DFT results

[DFT (PBE)] SnGe [P3m1]: unit cell dimension a = 4.391 Å, cell length c = 10.81 Å, density = 5.279 g/cm3, mean nearest-neighbor separation = 2.635 Å, shortest interatomic distance involving Sn = 2.684 Å